| Compound | Case | Method | Remark | Electric quadrupole coupling constant C_Q of the O-17 nucleus [MHz] | EFG asymmetry parameter η |
|---|---|---|---|---|---|
| amorphous oxide of In and Zn in the atomic ratio 5:1 | O atom (bonded to 4 In at 2.13 to 2.41 Å), melt-quench model no. 4, without defects | r²SCAN | such values missed their lab check; a learned potential made the glass | -3.35 | 0.17 |